Simulation summary

[DFT (LDA)] anatase TiO2 with 1 Sc for Ti and 1 P for Ti in 16 formula units, lowest arrangement found, stress-free, space group P1, the ideal anatase cell's axes a ≤ b (remark: the same calculation in PBEsol on the r2SCAN+rVV10 structure missed its lab check): ε∞,aa = 6.61, b-axis optical permittivity = 6.15, optical dielectric constant along the c axis = 5.71
[DFT (LDA)] rutile-type TiO2 with 1 Mg and 1 W substituted on the Ti sublattice per 16-formula-unit cell, minimum-energy configuration among those tried, full stress relaxation, space group 42, ideal-rutile a ≤ b (remark: the same calculation in PBEsol on the r2SCAN+rVV10 structure missed its lab check): ε∞,aa = 7.10, b-axis optical permittivity = 7.10, optical dielectric constant along the c axis = 8.27